| Crystal | System | Functional | Remark | Ga 2p core-level binding energy shift relative to the Ga average in the defect-free film [eV] |
|---|---|---|---|---|
| low-density a-InGaZnO4 (ρ = 5.53 g/cm³) | Ga atom (neighbours O at 1.86, 1.93, 1.94 and 2.10 Å; H at 1.74 Å; nearest metal Zn at 3.14 Å; 1.74 Å from the defect) at interstitial H (charge -1; as H on metal; nearest metals Ga at 1.7 Å, Zn at 1.8 Å, Zn at 2.1 Å, Zn at 3.3 Å and Ga at 3.7 Å) | r2SCAN ΔSCF | not checked against measurements; a learned potential made the glass; usually not the lowest form at this charge; includes a lasting rearrangement of the glass; without the cell's charged background, about 0.2 eV higher per unit of positive charge | -0.19 |